Computed values

Compound & Theory & Remark & Result \\
\hline
ZnS(110) (F$\bar{4}$3m) on a Ga$_{2}$Se$_{3}$(010) (Cc) substrate & r²SCAN+rVV10 with HSE06 band edges & - & valence band lineup (film measured from the substrate) -0.415 eV; conduction band lineup (film measured from the substrate) 0.933 eV \\
La$_{2}$BiO$_{2}$(101) (I4/mmm)/ZnGeP$_{2}$(110) (I$\bar{4}$2d) Schottky contact & r²SCAN+rVV10 with HSE06 band edges & this method failed a lab check: a barrier's change between two metals on one substrate & n-type Schottky barrier height 1.61 eV; p-type Schottky barrier height 0.260 eV \\